Simulation summary

- gaseous SiF3Cl⁻, doublet, anion of: chlorotrifluorosilane: ωB97X-D3(BJ) widest angle at silicon between two Si–F bonds 104 degrees